CrNiRhPt (Pmmm) by r²SCAN → single-crystal elastic constant C11 317 GPa, single-crystal elastic constant C12 152 GPa, single-crystal elastic constant C13 166 GPa, single-crystal elastic constant C22 323 GPa, single-crystal elastic constant C23 148 GPa, single-crystal elastic constant C33 335 GPa
LaPdScSe₃ (P2₁/m) by r²SCAN → ε2^inter(0.5 eV) 0.41, ε2^inter(0.75 eV) 0.75, ε2^inter(1 eV) 2.0, ε2^inter(1.25 eV) 2.5, ε2^inter(1.5 eV) 3.2, ε2^inter(2 eV) 7.8